{"formula": "CHCOH(ads) on Ir(100)", "xc": "detailed balance with unit sticking on rev-vdW-DF2", "remark": "this method missed its lab check on binding energies", "log10 of the desorption rate constant in s⁻¹ (200 °C)": -27.6, "log10 of the desorption rate constant in s⁻¹ (300 °C)": -19.6, "log10 of the desorption rate constant in s⁻¹ (400 °C)": -14.0}
{"formula": "Al(C2H5)2(dmap) adsorbed on Al-terminated NiAl(100)", "case": "dmap: 1-dimethylamino-2-propoxide", "xc": "detailed balance with unit sticking on optB88-vdW//rev-vdW-DF2", "remark": "the same calculation in rev-vdW-DF2 missed its lab check on binding energies", "log10 of the desorption rate constant in s⁻¹ (200 °C)": -5.7, "log10 of the desorption rate constant in s⁻¹ (300 °C)": -1.3, "log10 of the desorption rate constant in s⁻¹ (400 °C)": 1.7}